Computed values

We ran ωB97M-V//ωB97X-D3(BJ) on gaseous SiBr(NMe2) (name: bromo(dimethylamido)silicon) (remark: not checked against measurements) and found that its first vertical ionization energy is 8.98 eV, its adiabatic ionization energy is 8.52 eV, its adiabatic electron affinity (EA_a) is 0.33 eV and its VDE (anion) is 1.19 eV. We ran r²SCAN-D4//ωB97X-D3(BJ) on gaseous YH2 (name: yttrium dihydride) (remark: not checked against measurements) and found that its first vertical ionization energy is 6.29 eV, its adiabatic ionization energy is 6.23 eV, its E(neutral) − E(anion) with both at the neutral equilibrium geometry is 0.81 eV, its adiabatic electron affinity (EA_a) is 0.87 eV and its VDE (anion) is 0.88 eV. When gaseous CHFBr2 (name: dibromofluoromethane) is calculated with CCSD(T)//ωB97X-D3(BJ), the first vertical ionization energy is 10.78 eV. We ran r²SCAN-D4//ωB97X-D3(BJ) on gaseous BF3(OMe2) (name: (dimethyl ether)trifluoroboron) (remark: not checked against measurements) and found that its first vertical ionization energy is 11.57 eV, its AIE (cation is a loosely bound fragment complex) is 9.91 eV, its adiabatic electron affinity (anion is a weakly bound complex of fragments) is 1.11 eV and its VDE of the anion (dissociated into weakly bound fragments) is 4.71 eV. We ran ωB97M-V//ωB97X-D3(BJ) on gaseous SiCpMe (name: (cyclopentadienyl)(methyl)silicon) (remark: not checked against measurements) and found that its first vertical ionization energy is 8.00 eV, its adiabatic ionization energy is 7.12 eV, its AEA (anion rearranges) is 0.19 eV and its vertical electron detachment energy of the rearranged anion is 0.81 eV. When gaseous SiCl2(py) (name: dichloro(pyridine)silicon) is calculated with ωB97M-V//ωB97X-D3(BJ) (remark: not checked against measurements), the first vertical ionization energy is 8.08 eV, the adiabatic ionization energy is 7.26 eV, the E(neutral) − E(anion) with both at the neutral equilibrium geometry is 0.71 eV, the adiabatic electron affinity (EA_a) is 1.23 eV and the VDE (anion) is 1.58 eV. We ran ωB97M-V//ωB97X-D3(BJ) on gaseous ZrCpBr3 (name: tribromo(cyclopentadienyl)zirconium) (remark: not checked against measurements) and found that its first vertical ionization energy is 9.60 eV, its adiabatic ionization energy is 9.23 eV, its E(neutral) − E(anion) with both at the neutral equilibrium geometry is 0.96 eV, its adiabatic electron affinity (EA_a) is 1.44 eV and its VDE (anion) is 1.71 eV. When gaseous Si2H4 (name: disilene) is calculated with CCSD(T)//ωB97X-D3(BJ), the first vertical ionization energy is 8.14 eV, the adiabatic ionization energy is 8.00 eV and the adiabatic electron affinity (EA_a) is 1.16 eV.